Computed values

Formula & Symmetry & Case & Method & Remark & Result & lab value \\
\hline
TiN(111) covered by a complete O layer continuing the N sublattice, with H on one third of the O atoms & - & reaction O-H* + SiMe3(NMe2) → O-SiMe3* + HNMe2 (SiMe3(NMe2) = (dimethylamino)trimethylsilane), 0.93 nm² cell & r2SCAN+rVV10 & - & Bader charge on the reacting H atom in the transition state 0.45 e; Bader charge on the reacting Si atom in the transition state 2.95 e; Bader charge on the reacting N atom in the transition state -1.22 e & - \\
bare (0001) face of ruthenium & - & reaction [C6H13S]* + HfCp(NMe2)3 → NMe2* + [C6H13S]Hf(C5H5)(NMe2)2 (HfCp(NMe2)3 = (cyclopentadienyl)tris(dimethylamido)hafnium) at a full inhibitor layer of hexanethiol (bound by HexSH → C6H13S* + ½ H2; 5.7 per nm²), 1.57 nm² cell & optB88-vdW//r2SCAN+rVV10 & not checked against measurements; from a constrained structure, not a true saddle & transition-state energy relative to the separated reactants 9.20 eV; ΔE‡ (from the adsorbed state) 9.85 eV & - \\
sinoite (Si2ON2) & - & Pb_Si center & r2SCAN with HSE06 band edges + a polaron self-interaction correction & spin-orbit coupling matters here, and is left out; the host's gap may be too narrow & (+/0) defect level above the top of the valence band 0.42 eV; donor ionization energy (+/0) 6.19 eV & - \\
A15 Mo3Ge & - & - & DFT-PBEsol & not checked against measurements & electron-phonon coupling parameter 0.461; transport lambda from the Eliashberg transport spectral function, 2∫α²_trF(ω)/ω dω 0.443; Allen-Dynes logarithmic average phonon frequency 22.7 meV & electron–phonon coupling constant 0.46 (A15, by McMillan's formula, disordered sample, residual resistivity about 45 uohm cm, mu*=0.1) \\
a-In–Ga–Zn–O with cation ratio In:Ga:Zn = 1:1:2 & - & O atom (bonded to 2 In, 1 Ga and 1 Zn; 3.45 Å from the defect) at an O vacancy (charge 0; the missing O was bonded to 2 In and 2 Zn; nearest metals Zn at 1.7 Å, In at 1.8 Å, In at 2.5 Å, Zn at 2.6 Å and Zn at 3.5 Å) & LAK on r2SCAN geometries & such values missed their lab check; a learned potential made the glass & ¹⁷O NMR quadrupolar coupling parameter C_Q -1.89 MHz & - \\
low-density amorphous InGaZnO4 (5.53 g/cm³) & - & Zn atom (bonded to 4 O at 1.93 to 2.06 Å), defect-free, quenched sample 1 & DFT-r2SCAN & such values missed their lab check; a learned potential made the glass & nuclear quadrupole coupling constant C_Q of ⁶⁷Zn -21.8 MHz; electric-field-gradient (EFG) asymmetry η 0.48 & - \\
bare Mo(110) & - & Cl atom (in Cl3Hf; bonded to Hf) of the adsorbed product of the step HfCl4 → HfCl3* + Cl*, coverage 0.89 per nm² & RPBE ΔSCF on r2SCAN+rVV10 geometries & not checked against measurements; the product may have lower forms; a charge-transfer final state, so the main line may lie higher & Cl 2p3/2 BE shift (after adding the work function of the surface without adsorbates, reference: Cl attached to Hf in HfCl4 vapor) -2.71 eV & - \\
bond scission in a free Ag(PH3) molecule yielding Ag and PH3 & - & - & B2GP-PLYP-D3(BJ)//ωB97X-D3(BJ) & not checked against measurements & bond dissociation energy at 0 K 0.22 eV & - \\
a-In–Ga–Zn–O with cation ratio In:Ga:Zn = 1:2:1 & - & O atom (bonded to 2 In and 1 Ga at 1.86 to 2.16 Å), defect-free, quenched sample 2 & LAK on r2SCAN geometries & such values missed their lab check; a learned potential made the glass & ¹⁷O NMR quadrupolar coupling parameter C_Q 4.69 MHz & - \\
the gas-phase dissociative electron attachment e⁻ + Ti(NMe2)(OH) → Ti(OH) + NMe2⁻ & - & - & r2SCAN-D4//ωB97X-D3(BJ) & not checked against measurements; a ground state's spin is unsure & thermochemical onset at 0 K 3.13 eV & - \\
Al3Zr & Pm-3m, #221 & 0.2 at.% excess Zr & r2SCAN + transition-state theory with r2SCAN vibrations & this method missed its lab check on diffusion in compounds; a lower path may exist & local Arrhenius slope at 300 °C, as an activation energy, of the net-transport (not tracer) diffusivity of Al 1.40 eV; lg D of Al at 100 °C, mass-transport diffusivity rather than tracer diffusivity, D in cm² s⁻¹ -21.9; lg D of Al at 300 °C, mass-transport diffusivity rather than tracer diffusivity, D in cm² s⁻¹ -15.3; lg D of Al at 400 °C, mass-transport diffusivity rather than tracer diffusivity, D in cm² s⁻¹ -13.4; diffusion prefactor D_0 for net transport of aluminum, not tracer 0.001 cm²/s; V_a of D_Al (net-transport diffusivity, not tracer) 0.81 atomic volumes & - \\
β-Si3N4 & P63/m, #176 & Si_N center, in its lowest form at each charge & DFT-HSE06 & the supercell may bias an open shell's anisotropy; not checked against measurements & minimum principal component of the elastic dipole tensor, charge state +2, Fermi level at the valence band maximum (positive for expansion) 3.9 eV; intermediate principal value of the elastic dipole tensor (positive = expansive) for charge state +2, Fermi level at the VBM 28.7 eV; most positive principal value of the elastic dipole tensor for charge state +2, Fermi level pinned at the VBM (positive for an expansive defect) 35.9 eV & - \\
wurtzite ZnO & P63mc, #186 & F_i center & DFT-HSE06 & a lower state may be missing; the host's gap may be too narrow; this method missed its lab check & acceptor ionization energy (0/-) 0.87 eV; (0/-) defect level below the bottom of the conduction band 1.67 eV & - \\
CH2CHCCH* -> CH2CHCC* + H* on PtSi(011) with Si termination, in the b < a < c setting & - & - & optB88-vdW//rev-vdW-DF2 & the same calculation in rev-vdW-DF2 missed its lab check & activation barrier relative to the adsorbed reactant 2.06 eV; transition-state energy referenced to the vapor-phase reactant -0.78 eV & - \\
otherwise hydrogen-saturated 2×1 silicon (001) surface & - & band of the symmetric Si-H stretch of SiH3 bonded to Si (2 modes per cell) at the reacting site after the step Si2H6(g) → SiH3* + SiH3* (at the two atoms of one dimer (bare Si and bare Si)), 2.4 nm² cell & DFT-PBEsol & the product may have lower forms & bond length averaged over the stretching bonds 1.500 Å & - \\
dissociative electron ionisation of isolated CoO(OH) (products: CoO, OH⁺, 2 e⁻) & - & - & ωB97M-V//ωB97X-D3(BJ) & not checked against measurements & thermochemical onset at 0 K 16.78 eV & - \\
ZB GaAs & - & Gd_Ga center, neutral, 1e20 defects/cm³ & HSE06 (partly with r2SCAN force constants) + T-matrix and Boltzmann transport & the same calculation in r2SCAN missed its lab check; from a small supercell, whose images affect the defect strongly & κ_L reduction at 300 K 55 %; additional thermal resistivity at 300 K 27 m K/kW & - \\
α-quartz SiO2 & - & Ge_Si-N_O pair, charge +1, C1 symmetry & HSE06 at r2SCAN's lattice & - & N-Si bond distance at the defect site 1.810 Å & - \\
amorphous indium-zinc oxide (1:5 In:Zn) & - & In atom (bonded to 6 O at 2.12 to 2.27 Å), defect-free, quenched sample 2 & LAK on r2SCAN geometries & such values missed their lab check, which had only other elements; a learned potential made the glass & ¹¹⁵In NQCC (C_Q) 89 MHz & - \\
Sb_Ge point defect in unsupported puckered 2D GeSe & - & - & dielectric-dependent range-separated hybrid r2SCAN & the defect holds the carrier little better than the perfect sheet does; the same atoms are lower as another defect; an unsure charge correction; such values missed their lab check & (-/2-) defect level above the top of the valence band 2.60 eV; (-/2-) defect level below the bottom of the conduction band 0.06 eV; position of the -1/-2 defect transition level relative to E_vac -2.92 eV & - \\
gaseous SnF4(py) & - & name: tetrafluoro(pyridine)tin & ωB97X-D3(BJ) & - & centre-to-ligand Sn–F distance 1.908 Å; distance between the tin and nitrogen atoms 2.238 Å; F-Sn-F bond angle (min.) 95 degrees; largest F–Sn–F bond angle 123 degrees; minimum F-Sn-N angle 84 degrees; largest F–Sn–N bond angle 178 degrees & - \\
amorphous HfO2 with 6.7 OH per nm² & - & reaction PhPO3H2 → C6H6O3P* + H* (by O-H scission; PhPO3H2 = phenylphosphonic acid), 1.19 nm² cell & optB88-vdW//r2SCAN+rVV10 & not checked against measurements; one patch of a glass that a learned potential made & energy change of reaction from isolated reactants to adsorbed products -2.47 eV & - \\
the gas-phase dissociative ionization e⁻ + Ti(NCO)(OMe)3 → Ti(NCO)(OMe)2 + OCH3⁺ (rearranged) + 2 e⁻ & - & - & PBE0-D3(BJ)//ωB97X-D3(BJ) & not checked against measurements & thermochemical onset at 0 K 11.23 eV & - \\
bare (110) face of tungsten & - & reaction MoO2Cl2 → MoO2Cl* + Cl* at a full inhibitor layer of butanal (bound by butanal → C4H7O* + ½ H2; 4.0 per nm²), less one molecule per cell,, 1.48 nm² cell & optB88-vdW//r2SCAN+rVV10 & not checked against measurements & energy change of reaction from isolated reactants to adsorbed products -3.64 eV & - \\